Crystal  Symmetry  Case  Functional  Result
ScHf2Zn9  #12  Ga substitutional on Zn (site 2 of 3), 1 in 27  PET-OMat-S (machine-learned potential)  substitutional energy -0.09 eV
LuCo2Ge2 (100)  #139  3.9 Å film  HISS  calculated band gap Eg 0.00 eV